Computed values

amorphous HfSiO4 with one added Ir atom, charge 0, mean over cells' lowest sites by PBEsol on r2SCAN geometries (remark: not checked against measurements; a learned potential made the glass) => insertion energy relative to bulk Ir 3.98 eV, solution energy relative to an isolated Ir atom -4.40 eV
wurtzite gallium nitride, Zn_Ga center, net spin 1 μB at charge 0 and 0 μB at charge -1 by DFT-HSE06 => acceptor level (0/-1) above E_v 0.34 eV, acceptor level (0/-1) below E_c 2.87 eV; vs observed: GaN (P63mc): defect level above the valence band 1.42 eV (for Zn, acceptor, one of several Zn levels), defect level above the valence band 1.42 eV (for Zn, acceptor, deepest of four Zn levels, low-temperature photoluminescence)
indium- and chlorine-doped TiO2 anatase (1 In in place of titanium and 1 Cl in place of oxygen in 8 formula units), lowest arrangement found, stress-free, space group Cm, the ideal anatase cell's axes a ≤ b by DFT-PBEsol (remark: not checked against measurements; functionals give different forms of the anatase cell; its symmetry isn't settled) => a 3.722 Å, cell parameter along the b axis 4.411 Å, c 9.351 Å, V_cell/Z 38.38 Å3, maximum lattice angle deviation from 90° 0.8 degrees
gas-phase ion-pair formation e⁻ + EtCOMe → CH3CH2C(O)CH2⁺ (rearranged) + H⁻ + e⁻, parent molecule: 2-butanone by ωB97M-V//ωB97X-D3(BJ) (remark: not checked against measurements) => thermochemical threshold at 0 K 9.92 eV
the gas-phase dissociative electron attachment e⁻ + In(OH)2 → In(OH) + OH⁻ by PBE0-D3(BJ)//ωB97X-D3(BJ) (remark: not checked against measurements) => thermochemical threshold at 0 K 0.14 eV
monoclinic HfO2(001) on amorphous SiO2, O atom (bonded to 3 Hf at 2.02 to 2.18 Å; 2.5 Å from the defect's centre; 3.2 Å into the monoclinic HfO2 from the interface) at an O vacancy (charge 0; 1.8 Å into the monoclinic HfO2 from the interface) in a stack by HSE06 ΔSCF (remark: atoms' shifts narrowly missed their lab check; one small model of the interface) => O 1s BE shift vs. the mean BE inside defect-free m-HfO2 -0.12 eV
glassy InGaZnO4, In atom (bonded to 5 O; to 6 O without the defect; 2.47 Å from the defect) at an O vacancy (charge +2; the missing O was bonded to 1 In, 1 Ga and 1 Zn; nearest metals Ga at 2.3 Å, In at 2.5 Å, Zn at 2.7 Å, Ga at 2.7 Å and Ga at 3.2 Å) by LAK on r2SCAN geometries (remark: such values missed their lab check, which had only other elements; a learned potential made the glass) => QCC C_Q for In-115 -157 MHz
In-Ga-Zn oxide (amorphous, 1:1:2 metal atomic ratio), O atom (bonded to 1 Ga and 3 Zn; 2.86 Å from the defect) at an O vacancy (charge 0; the missing O was bonded to 2 In and 2 Zn; nearest metals Zn at 1.7 Å, In at 2.2 Å, In at 2.6 Å, Zn at 3.0 Å and Ga at 3.1 Å) by DFT-r2SCAN (remark: not checked against measurements; a learned potential made the glass; with the core hole its sign may differ) => initial-state O 1s core-level binding energy shift relative to the O average in the defect-free film 0.56 eV, initial-state contribution to the O 1s binding energy shift, referenced to the same atom with no defect present 0.17 eV
gas-phase dissociation InH2(SiMe3)⁺ (in loosely held pieces) → InH(SiMe3) + H⁺ by ωB97M-V//ωB97X-D3(BJ) (remark: not checked against measurements) => dissociation energy at 0 K 9.76 eV
surface reaction Ti(CH3CH(CH3)O)(ads) → Ti(ads) + CH3CH(CH3)O(ads) on TiN(100), N/Ti-terminated by r2SCAN+rVV10//rev-vdW-DF2 (remark: the same calculation in rev-vdW-DF2 missed its lab check) => E_a from the adsorbed reactant 1.58 eV
fluorinated α-Al2O3(0001), with 10.2 F per nm², reaction Al(NMe2)2* + F* → Al vacancy + AlF(NMe2)2(g) at a top Al atom (originally bonded to 3 F and 3 O), in a rebuilt form of the surface, 1.37 nm² cell by rev-vdW-DF2//r2SCAN+rVV10 (remark: not checked against measurements; the starting site has a lower form; the surface has many rebuilt forms, and lower ones may exist) => etch product desorption energy 5.41 eV
bare NiAl (110) substrate, N atom (bonded to H and 2 C, and to Al of the surface) of intact adsorbed HNEtMe, coverage 1.08 per nm² by r2SCAN+rVV10 => internuclear distance of the nitrogen-hydrogen bond 1.02 Å, internuclear distance of the nitrogen-carbon bond 1.48 Å, bond length between adsorbate N and surface Al 2.11 Å, z coordinate relative to the highest non-hydrogen atom of the slab without adsorbate 2.3 Å
the reaction Ni(iPr-amd)2(g) + 2 SiH4(g) → NiSi2(s) + 2 CH3CH(CH3)NCCH2(g) + 2 CH3CN(g) + C2H2(g) + 8 H2(g), iPr-amd: N,N'-diisopropylacetamidinate by ωB97M-V with measured sublimation enthalpies and rev-vdW-DF2's formation energy of the solid (remark: this method missed its lab check) => 298 K reaction enthalpy 6.19 eV
hexagonal germanium dioxide, V_Ge center, charge -4, atom: O with 2 Ge at 1.75 to 1.92 Å, part of the defect by DFT-r2SCAN => ground-state q_Bader(O) -1.24 e, shift in the QTAIM atomic charge of O from its value in the defect-free crystal 0.02 e
outward diffusion of H at the Si-terminated tetragonal WSi2(112) surface, the most weakly bound atom of an adsorbed layer of 9.7 H atoms/nm² (8 per cell), with the others left on the surface, from its most stable site up to 2.15 Å deep to that on the surface by r2SCAN+rVV10 on rescaled rev-vdW-DF2 geometries (remark: not checked against measurements) => overall barrier height excluding zero-point energy 0.48 eV
rupture of the Si–N linkage of Si(OH)3–NH2 (a molecular model of silicon nitride) on reaction with the F⁻ ion in water, 1 further explicit water, etchant at 1 mol/L, associative path by PBE0-D3(BJ)/SMD//B3LYP-D4 (remark: this method missed its lab check; the change with temperature is unreliable; with so few waters the separated reactants lie too high, so the etchant seems too reactive; ωB97M-V's Si-N barriers are far below those from measured etch rates) => log10 of the Eyring rate constant per bond (s⁻¹) at 80 °C and 1 M etchant 8.8
gaseous trimethylaluminium (AlMe3), Al atom (bonded to 3 C), isolated molecule by PBEsol ΔSCF on r2SCAN+rVV10 geometries (remark: its lab check passed, but lacked some of these elements; its calibration, in a metal, may not carry over) => Al 2p3/2 CEBE (vs. vacuum, calibrated to one measured line) 79.32 eV
Rh(111) (A1)/Ru2Al3(110) (Os2Al3 prototype) heterojunction, listed from the bottom up, matched at 15:3 surface cells, strained by up to 1.5%, each crystal's close-packed rows turned from the last one's by 25° by DFT-r2SCAN (remark: this method missed its lab check; an idealized interface; it has moments that may be an artifact) => work of adhesion between lower rhodium and upper Ru2Al3 3.98 J/m^2
*HCOOH → *CHOH + *O over Rh(111) by optB88-vdW//rev-vdW-DF2 (remark: not checked against measurements) => ΔE_rxn (species adsorbed separately) 0.23 eV
α-cristobalite SiO2(101) slab terminated by 4.9 single Si–OH groups per nm² of surface, etch step (*O)3Si(SH) + HF(g) → (*O)3SiF + H2S(g) (HF replacing SH), 1.63 nm² cell by rev-vdW-DF2//r2SCAN+rVV10 (remark: r2SCAN+rVV10 missed its lab check on barriers) => E_a (from the adsorbed state) 1.36 eV, relative TS energy (separated reactants = 0) 0.87 eV, activation energy of the reverse reaction starting from the adsorbed products 1.74 eV
gaseous Ir(thd)(chd), chd: 1,3-cyclohexadiene, thd: 2,2,6,6-tetramethyl-3,5-heptanedionato by PBE0-D3(BJ) => molecular dipole 1.37 D, HOMO eigenvalue -5.80 eV, theoretical HOMO–LUMO gap 4.65 eV, ZPE 1072.8 kJ mol⁻¹, S°(298 K) 632 J/(mol K), harmonic IR peak position of the most intense band 1577 1/cm
one CO2 molecule on free-standing monolayer h-BN with a ten-atom hole (two fused rings) whose 8 rim atoms each carry one H, the relaxed defect's two sides differ, and one is called the upper by HSE06-D3(BJ) on r2SCAN+rVV10 geometries (remark: r2SCAN+rVV10 missed its lab check on the few such cases measured) => adsorption energy (in its physisorption well on the upper side, negative if bound) -0.174 eV
(3 NH2 + 1 NH3) per 4 top Al atoms on AlN(0001), reaction N-H* + MoOCl4 → N-MoCl4(OH)*, 1.00 nm² cell, gas at 10 Pa by transition-state theory on HSE06-D3(BJ)//r2SCAN+rVV10 (remark: r2SCAN+rVV10 missed its lab check on sticking probabilities; an electron probably moves on adsorption; its electronic state is in doubt; other bonds change too; the adsorbed molecule is an ion; the polar slab has an unscreened field; with estimated vibrations) => log10 of the forward rate constant from the adsorbed state (s⁻¹) at 250 °C 4.5
gaseous MoF5, name: molybdenum pentafluoride by r2SCAN-D4//ωB97X-D3(BJ) (remark: not checked against measurements) => vertical ionisation energy (VIE) 9.87 eV, adiabatic ionization potential 9.68 eV, E(neutral) − E(anion) with both at the neutral equilibrium geometry 2.16 eV, adiabatic electron affinity E_ea 2.88 eV, anion vertical detachment energy 3.32 eV